DFT results

| Compound | System | Functional | Remark | Reaction energy for separately adsorbed reactants and products [eV] |
|---|---|---|---|---|
| reaction MoO2(acac)2* + O* → MoO2(CH3C(O)CHC(CH2)O)(acac)* + OH* on Mo(321) | acac: acetylacetonate | RPBE//rev-vdW-DF2 | this method puts whole depositions too far uphill | -0.30 |
| reaction hfac* + O* → CF3C(O)CC(CF3)O* + OH* on Ru(0001) | hfac: hexafluoroacetylacetonate | rev-vdW-DF2 | not checked against measurements | 0.75 |